Simulation summary

crystal; symmetry; case; method; result
Al4 N3 Sb1; P3m1; P = 3 GPa; PBEsol; calculated band gap 0.00 eV
C2 N2 Ta1 Zr3; Cmmm; -; r²SCAN; formation energy -1.43 eV/atom